Simulation summary

Experiment gives SiO2 (amorphous) an ionisation energy of 9.4 eV. The (110) surface of SiO2 (#82) (6.3 Å thick) was studied in DFT (PBE), where its ionization potential (IP) equals 8.1 eV. Within PBEsol+U, Hf2ZrTiO8 (C222) is found to have a theoretical band gap of 3.2 eV.